Q: What does r²SCAN+rVV10 give for the reaction O-H* + VO(OiPr)3 → O-VO(OiPr)2* + iPrOH (first ligand exchange) on alpha-cristobalite SiO2 (101) surface, single silanol coverage 4.9 /nm² (surface supercell of 1.63 nm²)?
A: The length of the new V-O bond in the product is 1.79 Å.